Computed values

Crystal; System; Theory; Remark; (+2/+1) charge transition level above the VBM of In0.5Ga0.5As [eV]; (+2/0) charge transition level above the VBM of In0.5Ga0.5As [eV]; (+1/0) charge transition level above the VBM of In0.5Ga0.5As [eV]
Ga vacancy with added 3 H near the interface of Al2O3 on As-terminated In0.5Ga0.5As(001); 5.4 Å into the In0.5Ga0.5As from its upper (001) interface with Al2O3, arsenic-terminated (interface 1); r2SCAN; "one site in one model; one charge is only metastable; the same calculation in HSE06 missed its lab check"; -0.23; -0.45; -0.68